Simulation summary

DFT-r2SCAN run on Y3RuO7 (C2221), Zr substituting for Y (6-fold site), 1 in 12 (remark: not the ground state) finished: substitution energy = -0.14 eV
PET-OMat-S (machine-learned potential) run on rocksalt ScSe, Al incorporated on the Sc sublattice, 1 out of 16 finished: substitution energy = 2.36 eV